Calculated properties

In2Ga2Se3Te (P3m1) / PBE+D3(BJ) / a-axis length 3.972 Å / cell length c 16.64 Å
B27 TiSi, (100) face, thickness t = 9.7 Å / rVV10 / E_vac − E_F 3.25 eV